| Crystal | Space group | Case | Functional | Tensile surface stress averaged over directions [N/m] |
|---|---|---|---|---|
| AgHg2InSe4 (110) | I-42m, no. 121 | top layer half a plane of Hg2Se2, then AgInSe2 | r²SCAN+rVV10 | 0.4 |
| inverse perovskite Ba3PbO (110) | Pm-3m, no. 221 | top layer half a plane of Ba, then BaPbO | r²SCAN+rVV10 | 0.7 |
| infinite-layer LaNiO2 (101) | - | top layer half a plane of O, then LaNiO | DFT (r2SCAN) | 0.9 |
| La2Cu2P3 (010) | C2/m, no. 12 | top layer La2Cu2P3, then La2Cu2P3 | DFT (r2SCAN) | 0.5 |
| CsCN7 (001) | P2_12_12_1, no. 19 | top layer N, then N | DFT (r2SCAN) | 0.1 |
| C4H7N8NaO3 (001) | P-1, no. 2 | top layer O, then NaH | r²SCAN+rVV10 | 0.1 |
| Fe2Ga3 (0001) | P-3m1, no. 164 | top layer Ga, then Fe | DFT (r2SCAN) | 1.8 |
| rutile GeO2 (100) | - | top layer O, then Ge | DFT (r2SCAN) | 2.4 |
| C7H9Cl4Hg2NO (010) | P-1, no. 2 | top layer H (out of CNH2), then H, C (out of 3 C), half a plane of C, H, H, CH, half a plane of C, 2 C (out of 3 C), H, CNH (out of CNH2) and O | r²SCAN+rVV10 | 0.0 |
| MnAl12 | Im-3 | (100) surface, ending in 4 Al over MnAl4 | DFT (r2SCAN) | 0.8 |
| TiB | Pnma | (101) surface, ending in Ti over Ti and B | DFT (r2SCAN) | 2.1 |
| Ru3Si (102) | P4/mmm, no. 123 | top layer Ru, then RuSi | DFT (r2SCAN) | 3.7 |
| Gd2Au2Sn (110) | P4/mbm, no. 127 | top layer half a plane of Sn, then Gd | DFT (r2SCAN) | 0.3 |
| Ti4NbBi4 (110) | I4/m, no. 87 | top layer Bi, then Ti | DFT (r2SCAN) | -0.3 |
| Ba2CuAuSb2 | P-6m2 | (11-24) surface, ending in Ba2CuAuSb2 over Ba2CuAuSb2 | r²SCAN+rVV10 | 0.4 |
| Li3Al2 (0001) | R-3m, no. 166 | top layer half a plane of Li, then Li and Al | DFT (r2SCAN) | 0.4 |
| SrZn4Ge3 (102) | P4/mmm, no. 123 | top layer Zn, then Ge | DFT (r2SCAN) | 1.4 |
| NdBi (110) | Fm-3m, no. 225 | top layer half a plane of NdBi, then NdBi | r²SCAN+rVV10 | 0.5 |
| BiAsTe3 (10-1) | P2_1/m, no. 11 | top layer 2 Te, then As | r²SCAN+rVV10 | 0.1 |
| YZnSn (10-14) | P6_3/mmc, no. 194 | top layer Zn, then Sn | DFT (r2SCAN) | 1.2 |
| BaCu2P4 (001) | Fddd, no. 70 | top layer half a plane of Ba, then 2 P | DFT (r2SCAN) | 0.3 |
| BaZn13 (110) | Fm-3c, no. 226 | top layer half a plane of BaZn, then Zn | DFT (r2SCAN) | 1.5 |
| Mg | I4/mmm | (101) surface, ending in Mg over Mg | DFT (r2SCAN) | 1.2 |
| La2MgZnSe5 (010) | Cmc2_1, no. 36 | top layer Se, then Mg | DFT (r2SCAN) | 2.0 |